ordered Rb₀.₄K₀.₆Br (space group C2/m) by r2SCAN+rVV10 -> electron effective mass 0.41 electron masses